Simulation summary

hexagonal Ba$_{2}$PtCoSb$_{2}$ [P$\bar{6}$m2] was studied in PBEsol+DMFT, where its largest persistent d-electron local moment in the paramagnet equals 1.778 μ_B and its largest instantaneous d-electron local moment equals 1.880 μ_B.

trigonal YLuN$_{2}$ [P$\bar{3}$m1] ((0001) biaxial strain, ε = -1.2%) was studied in WC, where its total energy per atom referenced to zero strain equals 5.107 meV per atom and its avg. in-plane stress (+ = tension) equals -5.068 GPa.